{"compound": "bilayer of GaSe-type In2SeTe (Se-In-In-Te from the bottom) on GaSe-type In2SeTe (Te-In-In-Se from the bottom) in AbbA AbbA stacking", "system": "stacking order: bottom → top, anions: uppercase", "method": "rev-vdW-DF2", "remark": "not checked against measurements; sensitive to the choice of valence shells", "sliding energy measured from the AbbA BccB registry [meV per unit cell]": 108.73, "vertical distance between the nearest atomic planes of adjacent layers [Å]": 3.823}
{"compound": "a bilayer of GaSe-type Ga2SSe (Se-Ga-Ga-S from the bottom) on GaS with its upper layer shifted 5/6 of the cell's long diagonal from AbbA AbbA stacking", "system": "sites lettered from the bottom, anions in capitals, strained to a common lattice, AbbA BccB is at 1/3", "method": "r²SCAN+rVV10", "remark": "not checked against measurements", "sliding energy measured from the AbbA BccB registry [meV per unit cell]": 36.72, "vertical distance between the nearest atomic planes of adjacent layers [Å]": 3.614, "electrostatic potential difference (vacuum above minus vacuum below) [mV]": -222.7}
{"compound": "bilayer of GaSe-type GaInS2 (S-Ga-In-S from the bottom) on GaSe with its upper layer shifted 7/12 of the cell's long diagonal from AbbA AbbA stacking", "system": "sites lettered from the bottom, anions in capitals, strained to a common lattice, AbbA BccB is at 1/3", "method": "r²SCAN+rVV10", "remark": "not checked against measurements", "sliding energy measured from the AbbA BccB registry [meV per unit cell]": 9.05, "vertical distance between the nearest atomic planes of adjacent layers [Å]": 3.288, "electrostatic potential difference (vacuum above minus vacuum below) [mV]": -389.0}